{"formula": "Ti4Co7Ge6", "sg": "Im-3m", "case": "Nb substituting for Ti, 1 in 8", "xc": "r²SCAN+rVV10", "electronic density of states near the Fermi level (within about 0.4 eV) [states/eV per atom]": 0.775}
{"formula": "ZnSnCdO3", "sg": "P21/m, No. 11", "xc": "TM", "remark": "doubtful: it includes the strain energy of another functional's geometry", "formation enthalpy [eV atom⁻¹]": -1.27}
{"formula": "PtTa(110) slab", "sg": "P4/mmm, No. 123", "case": "9.9 Å thick film", "xc": "EAM (force field)", "surface energy γ [J m⁻²]": 2.00}
{"formula": "VNi6In", "sg": "P4/mmm", "case": "neutral In vacancy, 32-atom cell, from the pure elements", "xc": "DFT (r2SCAN)", "E_form [eV]": 2.46}
{"formula": "Zn3Sr2O5(010) slab", "sg": "Immm, No. 71", "case": "8.4 Å thick film", "xc": "HSE12s", "valence band maximum below the vacuum level [eV]": 5.41}
{"formula": "U3O8", "sg": "P-31m, No. 162", "xc": "PBEsol+U", "remark": "doubtful", "electronic density of states near the Fermi level (within about 0.4 eV) [states/eV per atom]": 0.532, "spin polarization near the Fermi level [%]": 99.98}
{"formula": "Pd5Pt2Fe2", "sg": "C2/m, No. 12", "xc": "EAM (force field)", "lowest zone-center optical phonon frequency (negative if imaginary) [1/cm]": 76.46}
{"formula": "Ti3Zr2C4N", "sg": "Immm, No. 71", "xc": "DFT (r2SCAN)", "mass per unit volume [g/cm3]": 5.734, "average nearest-neighbor distance [angstrom]": 2.212, "unit-cell edge length a [angstrom]": 3.163, "b [angstrom]": 4.502, "unit-cell parameter c [angstrom]": 15.78, "average distance from Ti to its 6 nearest neighbors [angstrom]": 2.229}
{"formula": "Cs2SiH6(110) slab", "sg": "Fm-3m, No. 225", "case": "5.9 Å thick film", "xc": "hybrid DFT (HSE06)", "computed E_g [eV]": 3.26}
{"formula": "Sn3InIr2Ca2(010) slab", "sg": "Cm, No. 8", "case": "10.8 Å thick film", "xc": "r²SCAN+D3(BJ)-ATM", "vacuum work function [eV]": 4.05}
{"formula": "Ga2In5P5As2", "sg": "Cm, No. 8", "xc": "hybrid DFT (HSE06)", "computed largest eigenvalue gap in the neighborhood of the Fermi level [eV]": 0.916, "computed E_gap (HOMO-LUMO) [eV]": 0.916}
{"formula": "GaNi3Mn", "case": "slab cut parallel to the (110) plane, slab thickness of about 8 Å, surface indexed in the ordered cell", "xc": "HISS", "magnetic moment per atom [μB/atom]": 1.21}